First-principles data

r2SCAN gives an O atom (bonded to 2 Ga and 2 Zn; 3.41 Å from the defect) at an O vacancy (charge 0; the missing O was bonded to 2 Ga and 1 Zn; nearest metals Ga at 1.3 Å, Zn at 1.9 Å, Ga at 2.5 Å, Ga at 3.1 Å and Zn at 3.4 Å) in amorphous InGaZnO4 (remark: such values missed their lab check; a learned potential made the glass) a ¹⁷O NMR quadrupolar coupling parameter C_Q of 3.16 MHz and a quadrupolar asymmetry parameter η_Q of 0.38. HSE06 on r2SCAN geometries predicts that an O atom (bonded to 1 Ga and 2 Zn; 2.88 Å from the defect) at an O vacancy holding one H (charge +1; as H on metal; the missing O was bonded to 1 In and 2 Zn; nearest metals Zn at 1.9 Å, In at 2.1 Å, Zn at 2.4 Å, Zn at 3.0 Å and Zn at 3.0 Å) in amorphous In-Ga-Zn oxide (In:Ga:Zn = 1:3:6) (remark: such values missed their lab check; a learned potential made the glass; the sign means little, as η is near 1) has a ¹⁷O NMR quadrupolar coupling parameter C_Q of 2.10 MHz.